First-principles data

- InGaZnO4 in a low-density amorphous state at 5.53 g/cm³, Ga atom (bonded to 4 O; 3.92 Å from the defect) at an O vacancy holding one H (charge -1; as H on metal; the missing O was bonded to 1 Ga and 3 Zn; nearest metals Zn at 2.0 Å, Ga at 2.2 Å, Zn at 2.5 Å, Zn at 2.5 Å and Zn at 2.7 Å): HSE06 on r2SCAN geometries (remark: such values missed their lab check; a learned potential made the glass; it may ionize in a larger cell; metals trap two of the electrons, and in HSE06 such forms are almost never as stable as charge +1) C_Q(⁷¹Ga) -15.1 MHz
- α-cristobalite SiO2(101) with 4.9 single silanols per nm², reaction O-Hf(NEt2)3* + H2O + H2O → O-Hf(NEt2)2(OH)* + HNEt2 + H2O (co-reactant's ligand exchange; following O-H* + Hf(NEt2)4 → O-Hf(NEt2)3* + HNEt2; the grafted Hf is bonded to one O and one OH of the surface), 1.63 nm² cell: r2SCAN+rVV10 (remark: not checked against measurements) co-adsorption energy of both molecules before reaction, negative if bound -1.16 eV, reaction energy at the most stable site found, from separated reactants to separated products -0.59 eV
- hexagonal elemental ruthenium (P63/mmc), substitutional Ca on the Ru site at the maximum of the generalized stacking fault energy (GSFE) curve for 1/3[-12-10] slip on the (10-10) plane: RPBE on r2SCAN geometries (remark: not checked against measurements) segregation energy at the site closest to the fault plane (negative = bound) -1.210 eV
- clean m-HfO2(001), C atom (in C2H5S; bonded to 3 H and C) of reacted EtSH (split into C2H5S (on Hf) and H (on O)), at a coverage of 0.95/nm²: r2SCAN+rVV10 (remark: the surface is metastable, as it has a lower form; other products may be lower) r(C-H) 1.09 Å, interatomic distance between bonded C atoms 1.52 Å, perpendicular height above the outermost heavy atom of the adsorbate-free substrate 3.0 Å
- CH3CHO adsorbed on Mo(110): r2SCAN+rVV10//rev-vdW-DF2 (remark: the same calculation in rev-vdW-DF2 missed its lab check) binding energy to the surface (negative if bound) -2.40 eV, formation energy E_f with respect to gaseous CH4, H2O and H2 0.47 eV
- short-circuited W(110)/Pca2_1-Hf0.5Zr0.5O2(001)/W(110) heterostructure, 8-cation-layer monodomain film, cation-ordered, sharp interfaces, bcc W electrodes strained to the film lattice, 1/2 excess N per terminal cation at the top interface, P referenced to cubic fluorite and directed toward the top electrode: PBEsol on r2SCAN+rVV10 geometries (remark: not checked against measurements) top-interface CBO shift from the stoichiometric-interface value -0.03 eV
- (111) face of silicon whose topmost atoms each carry a single hydrogen atom, surface Si atom (bonded to 3 Si, and to O of the adsorbate; 0.8 Å below the adsorbate-free surface's top heavy atom) beside reacted MoO2Cl2 (split into Cl2MoO (on H and Si) and O (on Si)), at a coverage of 0.87/nm²: r2SCAN ΔSCF on r2SCAN+rVV10 geometries (remark: its lab check passed, but had no case like this; other products may be lower) binding energy E_b of the silicon 2p3/2 level with respect to the vacuum level of the surface without adsorbates (calibrated to one measured line) 104.84 eV, ΔBE(Si 2p3/2) vs. the substrate peak 0.85 eV, initial-state term of ΔE_B(Si 2p3/2) relative to the substrate line 0.64 eV, screening component of the substrate-referenced silicon 2p3/2 binding-energy shift 0.21 eV
- a-Al2O3 (7.2 OH/nm²), MoOCl4 adsorbed on a full inhibitor layer of ethanol (bound by EtOH + OH* → C2H5O* + H2O; 5.4 per nm²), less one molecule per cell,, surface cell area 1.11 nm², p = 10 Pa: transition-state theory on HSE06-D3(BJ)//r2SCAN+rVV10 (remark: not checked against measurements; one patch of a glass that a learned potential made; the slab has a lower form; with estimated vibrations) log10(θ) at adsorption-desorption equilibrium for the intact molecule, 400 °C, reactions ignored -7.8
- cubic BAs (F-43m), vacancy on As's site, charge +1, no free-carrier scattering, 1e20 defects/cm³: r2SCAN + T-matrix and Boltzmann transport (remark: this method missed its lab check on dopants that give free carriers; a lower structure may have been missed; this charge state may not be the stable one) defect contribution to the mean phonon scattering rate at 1.5 THz 1.4 ns⁻¹, defect contribution to the mean phonon scattering rate at 2 THz 4.5 ns⁻¹, defect contribution to the mean phonon scattering rate at 3 THz 27 ns⁻¹, defect contribution to the mean phonon scattering rate at 4 THz 92 ns⁻¹, defect contribution to the mean phonon scattering rate at 6 THz 98 ns⁻¹, defect contribution to the mean phonon scattering rate at 8 THz 95 ns⁻¹
- monoclinic ZrO2 (P21/c), vacancy of O, charge +1, spin 1/2, on the O site with 3 Zr at a mean 2.09 Å, about C1 symmetry, nucleus: O with 4 Zr at 2.10 to 2.28 Å, 4.98 Å from the atom with the most spin: r2SCAN on HSE06 geometries site spin magnetisation (Voronoi-cell integration) 0.009 electrons
- gas-phase reaction In(NEtMe) → InH + MeN=CHMe: CCSD(T)//PBE0-D3(BJ) (remark: not checked against measurements; the saddle lies below the separated products) enthalpy of activation at 298 K (one step) 120.4 kJ mol⁻¹
- cubic cobalt monoaluminide (Pm-3m), freestanding [100]-oriented nanowire, 0.78 nm in diameter,, modeled as a periodic Al6Co6 cell of 12 atoms: RPBE on rescaled PBEsol geometries (remark: this method missed its lab check on elements' work functions) Φ 4.16 eV